Crystal & Space group & Theory & Volume [Å³ per atom] \\
\hline
LiGaSSe & #24 & SevenNet-0 (machine-learned potential) & 22.3 \\